First-principles data

compound, space group, case, functional, remark, result
Ga3AlN3As, P3m1, "neutral Ga vacancy (next to 4 N), 32-atom cell, from the pure elements", PET-OMat-S (machine-learned potential), -, formation energy E_f 2.1 eV
Bi2Sb4Te9, C2/m, -, DFT (LDA), doubtful: it includes the strain energy of another functional's geometry, enthalpy of formation -0.1 eV/atom
Ga6N5P, P3m1, "Ge_N (site 2 of 5), substitution level 1/15", vdW-DF-C09, doubtful: it includes the strain energy of another functional's geometry, substitutional energy 3.9 eV
TiTaRu2, P4/mmm, "(110) surface, 4.3 Å film", DFT-PBEsol, -, surface energy σ 2.5 J/m2
SiGe2N4, P21/m, -, DFT (LDA), doubtful: it includes the strain energy of another functional's geometry, "E_mix (ref. Si3N4 and Ge3N4, both P63/m) 6.689 meV/atom"
indium vanadium carbide InVC2, R3m, -, DFT-PBEsol, -, lowest ω_opt(Γ) (< 0 if imaginary) 130.6 cm⁻¹
Cs2LiGaH4F2, C2/m, -, DFT-r2SCAN, -, enthalpy of formation -1.2 eV/atom
ordered CoAl0.25Ga0.75, Im-3m, -, DFT-PBE, -, density 8.256 g/cm3; ⟨dNN⟩ 2.489 Å; lattice constant a 5.747 Å; average nearest-neighbor distance around Ga (CN = 8) 2.489 Å; average nearest-neighbor distance around Al (CN = 8) 2.489 Å
vanadium platinum selenide VPt2Se6, C2/m, "sheet, 2-layer", DFT-PBE, -, net magnetization 0.1 μ_B/atom
BeGePAs, R3m, "(11-20)-oriented surface, 9.5 Å thick", DFT-r2SCAN, doubtful: it includes the strain energy of another functional's geometry, surface energy σ 0.9 J/m2
cobalt platinum palladium silicide Co2PtPdSi4, Pm, -, DFT-PBEsol, -, lattice constant a 5.245 Å; b-axis lattice constant 3.390 Å; lattice parameter c 5.860 Å
K2La2SiC3O12, Pm, -, DFT-PBEsol, -, effective mass of electrons 1.00 m_0
PbO-type iron(II) telluride, -, "sheet, 2-layer", DFT-PBEsol, -, net magnetization 1.0 μ_B/atom
TaCu intermetallic, R-3m, -, EAM (force field), -, mean atomic volume 14 A^3/atom
In2GaN3, P3m1, "neutral Ga interstitial, 36-atom cell", DFT-PBE, "doubtful: the moment doesn't fit the electron count, so bands are partly filled on this k-mesh", calculated largest gap near EF 0.315 eV; calculated gap between the highest occupied and lowest unoccupied levels 0.000 eV
vanadium germanide VGe3, Pm-3n, "H_i^{0}, Ge-rich environment, 32 atoms per supercell", DFT-PBEsol, -, formation energy E_f 0.7 eV
Cd4Zn2Te3S3, C2, -, DFT (LDA), -, enthalpy of formation -0.5 eV/atom
NiAl (nickel monoaluminide), -, "(110) film, ~12 Å thick, outermost Al replaced by Si", DFT-r2SCAN, -, WF 5.0 eV
MnP-type palladium monosilicide, Pnma, "(001)-oriented surface, 15.2 Å thick", r²SCAN+rVV10+SOC, doubtful: it includes the strain energy of another functional's geometry, surface energy σ 2.0 J/m2
Mg2SSe, P-4m2, "neutral Mg vacancy, 32-atom cell", DFT-PBEsol, -, average outward movement of the atoms coordinating the defect site -0.072 Å; maximum host-atom displacement 0.323 Å
BaSrZnTeO6, F-43m, -, PBEsol+U, -, incompressibility 135 GPa
cadmium tin chloride CdSnCl4, C2/m, "sheet, 2-layer", HSE06@PBE, -, CBM depth below vacuum 3.5 eV
LaBiOSe2, P4/nmm, "(100)-oriented surface, 8.2 Å thick", revPBE, -, VBM depth below vacuum 4.8 eV
orthorhombic barium germanate, -, "(001)-oriented surface, 12.8 Å thick", LAK, -, VBM depth below vacuum 5.5 eV